Within CHGNet 0.3.0 (machine-learned potential), CrNbS$_{2}$O$_{10}$ (space group #75) is found to have a cell volume per atom of 12 Å³ per atom. YAlN$_{2}$ (space group #166) was studied in GGA-PBE (remark: doubtful: it includes the strain energy of another functional's geometry), where its enthalpy of formation equals -1.2 eV/atom.